Calculated properties

| crystal | space group | case | functional | remark | defect formation enthalpy ΔHf [eV] |
|---|---|---|---|---|---|
| La8PtAs3Te4 | R-3m, No. 166 | Vac_As⁰, 32-atom host supercell, chemical potentials taken from the elemental phases | HSE06 | doubtful: it includes the strain energy of another functional's geometry | 4.2 |